trigonal Ga2AlN2P (P3m1, no. 156), +2% (11-20) biaxial strain by HSEsol -> calculated bandgap 0.00 eV